First-principles data

| Compound | Method | Binding energy of the complex [kJ/mol] | Insertion barrier [kJ/mol] | Reaction energy [kJ/mol] |
|---|---|---|---|---|
| insertion SnHCl + H3Sn–NH2 → H3Sn–SnHCl–NH2 | ωB97M-V (Psi4, def2-TZVPD) | 105.75 | -9.69 | -99.23 |
| the insertion of AlCl into H3Si-NHSiH3 | CCSD(T) (PySCF, jul-cc-pV(D+d)Z) | 24.39 | 73.93 | -109.59 |
| insertion of SiH(NH2) into the H3Si–I bond | HSE06 (Psi4) | 9.80 | 8.49 | -170.93 |
| the insertion of GaCl into H3Sn-NH2 | CCSD(T) (Psi4, jul-cc-pV(D+d)Z) | 52.90 | 48.94 | -80.45 |
| the insertion of SiH(NH2) into H3Si-SH | OrbMol (a learned potential, on PBE0 structures) | 14.31 | 28.10 | -151.52 |
| the insertion of SiH2 into H3Si-PH2 | ωB97M-V (PySCF, def2-TZVPD, basis: jun-cc-pV(Q+d)Z) | 96.13 | -8.30 | -218.58 |
| insertion SiF2 + Cl3Si–AsH2 → Cl3Si–SiF2–AsH2 | CCSD(T) at the basis limit | 5.80 | 91.43 | -122.61 |